Simulation summary

LiCo6Ge6 (space group P6/mmm, No. 191), r2SCAN lattice parameters and atomic positions / r2SCAN + spin-orbit coupling + Boltzmann transport with a constant relaxation time (remark: the same calculation in r2SCAN missed its lab check on Hall coefficients for a constant mean free path; the mean Hall coefficient's sign depends on the scattering that is assumed; so anisotropic that a polycrystal's value can lie far from the mean) / ordinary weak-field Hall coefficient at 295 K (negative if electron-like) (field along a) -1.06 ×10⁻¹⁰ m³/C / ordinary weak-field Hall coefficient at 295 K (negative if electron-like) (field along c) -10.9 ×10⁻¹⁰ m³/C / ordinary weak-field Hall coefficient at 295 K (negative if electron-like) (averaged over directions) -4.32 ×10⁻¹⁰ m³/C
Be4B (space group P4/nmm), r2SCAN structure / r2SCAN + Boltzmann transport with a constant relaxation time (remark: this method missed its lab check on Hall coefficients for a constant mean free path; so anisotropic that a polycrystal's value can lie far from the mean) / ordinary weak-field Hall coefficient at 295 K (negative if electron-like) (field along a) 0.567 ×10⁻¹⁰ m³/C / ordinary weak-field Hall coefficient at 295 K (negative if electron-like) (field along c) -1.05 ×10⁻¹⁰ m³/C / ordinary weak-field Hall coefficient at 295 K (negative if electron-like) (averaged over directions) 0.026 ×10⁻¹⁰ m³/C
TaReSi (space group P-62m, No. 189), r2SCAN lattice parameters and atomic positions / r2SCAN + Boltzmann transport with a constant relaxation time (remark: this method missed its lab check on Hall coefficients for a constant mean free path; the mean Hall coefficient's sign depends on the scattering that is assumed; may not be converged) / ordinary weak-field Hall coefficient at 295 K (negative if electron-like) (field along a) -2.40 ×10⁻¹⁰ m³/C / ordinary weak-field Hall coefficient at 295 K (negative if electron-like) (field along c) -2.09 ×10⁻¹⁰ m³/C / ordinary weak-field Hall coefficient at 295 K (negative if electron-like) (averaged over directions) -2.30 ×10⁻¹⁰ m³/C
NbNiAs2 (space group Pnma, No. 62), at the r2SCAN equilibrium geometry, lattice constants ordered b < a < c / HSE06 + Boltzmann transport with a constant relaxation time (remark: the same calculation in r2SCAN missed its lab check on Hall coefficients for a constant mean free path) / ordinary weak-field Hall coefficient at 295 K (negative if electron-like) (field along a) 7.56 ×10⁻¹⁰ m³/C / ordinary weak-field Hall coefficient at 295 K (negative if electron-like) (field along b) 2.26 ×10⁻¹⁰ m³/C / ordinary weak-field Hall coefficient at 295 K (negative if electron-like) (field along c) -0.591 ×10⁻¹⁰ m³/C / ordinary weak-field Hall coefficient at 295 K (negative if electron-like) (averaged over directions) 3.08 ×10⁻¹⁰ m³/C
LuPdIn (space group P-62m), r2SCAN structure / PBEsol + Boltzmann transport with a constant relaxation time (remark: the same calculation in r2SCAN missed its lab check on Hall coefficients for a constant mean free path; the mean Hall coefficient's sign depends on the scattering that is assumed; so anisotropic that a polycrystal's value can lie far from the mean) / ordinary weak-field Hall coefficient at 295 K (negative if electron-like) (field along a) 1.94 ×10⁻¹⁰ m³/C / ordinary weak-field Hall coefficient at 295 K (negative if electron-like) (field along c) 5.61 ×10⁻¹⁰ m³/C / ordinary weak-field Hall coefficient at 295 K (negative if electron-like) (averaged over directions) 3.17 ×10⁻¹⁰ m³/C
Rh3Pb2S2 (space group R-3m, No. 166), r2SCAN lattice parameters and atomic positions / PBEsol + Boltzmann transport with a constant mean free path (remark: the same calculation in r2SCAN missed its lab check) / ordinary weak-field Hall coefficient at 295 K (negative if electron-like) (field along a) -6.46 ×10⁻¹⁰ m³/C / ordinary weak-field Hall coefficient at 295 K (negative if electron-like) (field along c) -2.36 ×10⁻¹⁰ m³/C / ordinary weak-field Hall coefficient at 295 K (negative if electron-like) (averaged over directions) -5.09 ×10⁻¹⁰ m³/C
LuPdAl (space group P-62m, No. 189), r2SCAN lattice parameters and atomic positions / r2SCAN + spin-orbit coupling + Boltzmann transport with a constant relaxation time (remark: the same calculation in r2SCAN missed its lab check on Hall coefficients for a constant mean free path; so anisotropic that a polycrystal's value can lie far from the mean) / ordinary weak-field Hall coefficient at 295 K (negative if electron-like) (field along a) 2.29 ×10⁻¹⁰ m³/C / ordinary weak-field Hall coefficient at 295 K (negative if electron-like) (field along c) 1.56 ×10⁻¹⁰ m³/C / ordinary weak-field Hall coefficient at 295 K (negative if electron-like) (averaged over directions) 2.05 ×10⁻¹⁰ m³/C
Ti5Ge3 (space group P6_3/mcm, No. 193), r2SCAN lattice parameters and atomic positions / r2SCAN + Boltzmann transport with a constant mean free path (remark: this method missed its lab check; a component's sign depends on the scattering that is assumed; the bands' parts of the mean Hall coefficient nearly cancel, so unequal scattering could change even its sign) / ordinary weak-field Hall coefficient at 295 K (negative if electron-like) (field along a) -0.276 ×10⁻¹⁰ m³/C / ordinary weak-field Hall coefficient at 295 K (negative if electron-like) (field along c) 3.98 ×10⁻¹⁰ m³/C / ordinary weak-field Hall coefficient at 295 K (negative if electron-like) (averaged over directions) 1.14 ×10⁻¹⁰ m³/C
Hf5Pd9P7 (space group Amm2, No. 38), after r2SCAN structural relaxation, unit cell with a < c < b / PBEsol + Boltzmann transport with a constant relaxation time (remark: the same calculation in r2SCAN missed its lab check on Hall coefficients for a constant mean free path; so anisotropic that a polycrystal's value can lie far from the mean) / ordinary weak-field Hall coefficient at 295 K (negative if electron-like) (field along a) -23.6 ×10⁻¹⁰ m³/C / ordinary weak-field Hall coefficient at 295 K (negative if electron-like) (field along b) 1.36 ×10⁻¹⁰ m³/C / ordinary weak-field Hall coefficient at 295 K (negative if electron-like) (field along c) 23.0 ×10⁻¹⁰ m³/C / ordinary weak-field Hall coefficient at 295 K (negative if electron-like) (averaged over directions) 0.264 ×10⁻¹⁰ m³/C
LaNiPO (space group P4/nmm), r2SCAN structure / r2SCAN + spin-orbit coupling + Boltzmann transport with a constant mean free path (remark: the same calculation in r2SCAN missed its lab check; a component's sign depends on the scattering that is assumed; so anisotropic that a polycrystal's value can lie far from the mean; numerically unsure, as it hardly conducts in one direction) / ordinary weak-field Hall coefficient at 295 K (negative if electron-like) (field along a) -0.121 ×10⁻¹⁰ m³/C / ordinary weak-field Hall coefficient at 295 K (negative if electron-like) (field along c) -0.949 ×10⁻¹⁰ m³/C / ordinary weak-field Hall coefficient at 295 K (negative if electron-like) (averaged over directions) -0.397 ×10⁻¹⁰ m³/C
KNa2 (space group P6_3/mmc, No. 194), r2SCAN lattice parameters and atomic positions / LAK + Boltzmann transport with a constant mean free path (remark: the same calculation in r2SCAN missed its lab check; a lower, magnetic state may exist) / ordinary weak-field Hall coefficient at 295 K (negative if electron-like) (field along a) -3.90 ×10⁻¹⁰ m³/C / ordinary weak-field Hall coefficient at 295 K (negative if electron-like) (field along c) -2.00 ×10⁻¹⁰ m³/C / ordinary weak-field Hall coefficient at 295 K (negative if electron-like) (averaged over directions) -3.27 ×10⁻¹⁰ m³/C
LuNiSn4 (space group Cmmm, No. 65), after r2SCAN structural relaxation, unit cell with a < c < b / HSE06 + Boltzmann transport with a constant mean free path (remark: the same calculation in r2SCAN missed its lab check; a component's sign depends on the scattering that is assumed; so anisotropic that a polycrystal's value can lie far from the mean) / ordinary weak-field Hall coefficient at 295 K (negative if electron-like) (field along a) 0.117 ×10⁻¹⁰ m³/C / ordinary weak-field Hall coefficient at 295 K (negative if electron-like) (field along b) -0.852 ×10⁻¹⁰ m³/C / ordinary weak-field Hall coefficient at 295 K (negative if electron-like) (field along c) 5.26 ×10⁻¹⁰ m³/C / ordinary weak-field Hall coefficient at 295 K (negative if electron-like) (averaged over directions) 1.51 ×10⁻¹⁰ m³/C
SrAg2Ge2 (space group I4/mmm, No. 139), r2SCAN lattice parameters and atomic positions / LAK + Boltzmann transport with a constant relaxation time (remark: the same calculation in r2SCAN missed its lab check on Hall coefficients for a constant mean free path; a component's sign depends on the scattering that is assumed) / ordinary weak-field Hall coefficient at 295 K (negative if electron-like) (field along a) -1.06 ×10⁻¹⁰ m³/C / ordinary weak-field Hall coefficient at 295 K (negative if electron-like) (field along c) -0.686 ×10⁻¹⁰ m³/C / ordinary weak-field Hall coefficient at 295 K (negative if electron-like) (averaged over directions) -0.936 ×10⁻¹⁰ m³/C
LuNiC2 (space group Amm2), r2SCAN structure, axes a < b < c / LAK + Boltzmann transport with a constant relaxation time (remark: the same calculation in r2SCAN missed its lab check on Hall coefficients for a constant mean free path; the lattice has imaginary phonons at 295 K in one or more functionals; a component's sign depends on the scattering that is assumed; so anisotropic that a polycrystal's value can lie far from the mean) / ordinary weak-field Hall coefficient at 295 K (negative if electron-like) (field along a) 40.2 ×10⁻¹⁰ m³/C / ordinary weak-field Hall coefficient at 295 K (negative if electron-like) (field along b) -0.186 ×10⁻¹⁰ m³/C / ordinary weak-field Hall coefficient at 295 K (negative if electron-like) (field along c) 0.999 ×10⁻¹⁰ m³/C / ordinary weak-field Hall coefficient at 295 K (negative if electron-like) (averaged over directions) 13.7 ×10⁻¹⁰ m³/C
LuNiPb (space group P-62m, No. 189), r2SCAN lattice parameters and atomic positions / PBEsol + Boltzmann transport with a constant mean free path (remark: the same calculation in r2SCAN missed its lab check; so anisotropic that a polycrystal's value can lie far from the mean) / ordinary weak-field Hall coefficient at 295 K (negative if electron-like) (field along a) 0.937 ×10⁻¹⁰ m³/C / ordinary weak-field Hall coefficient at 295 K (negative if electron-like) (field along c) 27.1 ×10⁻¹⁰ m³/C / ordinary weak-field Hall coefficient at 295 K (negative if electron-like) (averaged over directions) 9.64 ×10⁻¹⁰ m³/C
ZrTi2H4 (space group Fd-3m, No. 227), r2SCAN lattice parameters and atomic positions / LAK + Boltzmann transport with a constant relaxation time (remark: the same calculation in r2SCAN missed its lab check on Hall coefficients for a constant mean free path; its Fermi surface is small, so slight doping could change this greatly) / ordinary weak-field Hall coefficient at 295 K (negative if electron-like) 104 ×10⁻¹⁰ m³/C